Calculated properties

The Li_Ga defect (site 3 of 3) in orthorhombic Ga₃Y₄Zn in Pmm2 (1/12 substitution) was studied in r2SCAN meta-GGA, where its substitution energy E_sub equals 2.04 eV. a (001)-oriented tetragonal Rh₂W surface in I4₁/amd (11.5 Å thick film) was studied in BEEF-vdW, where its N(E) within ~0.2 eV of EF equals 0.904 states/eV per atom. MoRh3Al2 in P4/mmm was studied in HSE06 hybrid DFT, where its average volume per atom equals 13.4 Å^3/atom. A 2D sheet of monoclinic Ge₃I₂S₂ in C2/m (2 ML) was studied in r2SCAN+rVV10, where its computed Eg (direct) equals 1.210 eV. orthorhombic Ag₂Nb₂SSe₅ in Amm2 was studied in DFT (PBEsol), where its average volume per atom equals 19.8 Å^3/atom. Within HSE06 hybrid DFT, the (100) surface of Zr2NiCu in P21/m (9.9 Å film) (remark: doubtful: it includes the strain energy of another functional's geometry) is found to have a specific surface energy of 2.06 J m⁻². Within DFT (PBEsol), a (110)-oriented orthorhombic ordered Hf₀.₅Ti₀.₅Se₂ surface in Imma (5.2 Å thick film) is found to have a computed energy band gap of 0.65 eV. Within DD-r2SCANH, the neutral v_Cs defect (next to 6 H) in trigonal BrCs₃H₂ in P3̄m1 (24 atoms per supercell) is found to have a computed HOMO-LUMO energy gap ΔEHL of 0.000 eV, a total spin magnetic moment of the cell of 1 μB and a max. atomic spin moment ms of 0.077 μB. The neutral Ti_Co defect (8-fold site) in trigonal Al₃Co₄Ti₂ in P3̄m1 (36 atoms per supercell) was studied in r2SCAN meta-GGA, where its N(E) within ~0.4 eV of EF equals 0.425 states/eV per atom, its spin polarisation in the vicinity of the Fermi level equals 33.58 %, its total spin magnetic moment of the cell equals 16.59 μB and its max. atomic spin moment ms equals 1.314 μB. The neutral Zn_Ge defect (site 1 of 3) in tetragonal Ge₄SnSr₂Zn₃ in P4̄m2 (30 atoms per supercell, pure elements as reference) was studied in HSE06 hybrid DFT (remark: doubtful: it includes the strain energy of another functional's geometry), where its E_form equals 0.35 eV. A neutral Cl vacancy in KCdBiCl6 in P312 (27-atom cell, from the pure elements) was studied in HSE06 hybrid DFT, where its E_form equals 2.76 eV. a (110)-oriented tetragonal Nb₂TaW₃ surface in P4/mmm (6.8 Å thick film) was studied in HISS+SOC, where its N(E) within ~0.2 eV of EF equals 0.655 states/eV per atom. Within DFT (PBEsol), a (100) surface slab of Hf₄Se (with a thickness of about 8 Å) is found to have a lattice constant a of 4.119 Å, a cell parameter along the b axis of 6.077 Å, a mean nearest-neighbour distance of 2.915 Å and a height difference Δz between the highest and lowest atoms of 6.045 Å. triclinic BaF₁₂V₂ in P1 was studied in HSE06+D3(BJ), where its computed Eg (direct) equals 4.981 eV. Within r2SCAN+D3(BJ), a (100)-oriented orthorhombic Al₄AsGaP₄ surface in Imm2 (7.8 Å thick film) is found to have a computed energy band gap of 1.70 eV. The Au_Pt defect in rhombohedral Mn₃Nb₂Pt in R3̄m (1/4 substitution) was studied in HSE06 hybrid DFT (remark: doubtful: it includes the strain energy of another functional's geometry), where its substitution energy E_sub equals 1.57 eV. BeCu2Br4 in I-42m was studied in PET-MAD-S 1.6 (machine-learned potential), where its C44 equals 19.24 GPa, its Poisson's ratio (Voigt–Reuss–Hill average) equals 0.318, its polycrystalline longitudinal elastic wave velocity vl equals 3.106 km s⁻¹, its transverse sound velocity vt of the polycrystalline aggregate equals 1.604 km s⁻¹ and its elastic Debye temperature θD equals 185.8 K. Within HISS, a (100)-oriented tetragonal F₃Li₂Rb surface in I4/mmm (9.6 Å thick film) is found to have a computed Eg (direct) of 8.537 eV. a (112̄0)-oriented trigonal BaFeO₆Os surface in P312 (7.6 Å thick film) was studied in vdW-DF-C09, where its work function φ equals 4.95 eV. a (110)-oriented monoclinic NbO₄V surface in C2/m (11.0 Å thick film) was studied in vdW-DF, where its E_vac − E_CBM equals 4.49 eV. tetragonal La₂MgN₂ in I4/mmm was studied in PET-OMat-S (machine-learned potential), where its average volume per atom equals 19.6 Å^3/atom. Within r2SCAN+D3(BJ)-ATM, a neutral O vacancy (5-fold site) in Ba2CuWO6 in I4/mmm (30-atom cell) is found to have a computed HOMO-LUMO energy gap ΔEHL of 0.000 eV. A (010) surface slab of C₃Si₂W (around 14 Å in thickness, indices relative to the ordered structure's axes) was studied in DFT (PBEsol), where its work function φ equals 5.28 eV. Within r2SCAN meta-GGA, the neutral v_N defect (site 1 of 4) in orthorhombic InN₃Sc₂ in Pmmm (24 atoms per supercell) is found to have a mean outward displacement of first-shell atoms from the defect site of 0.050 Å and a maximum change in position of a host atom of 0.131 Å.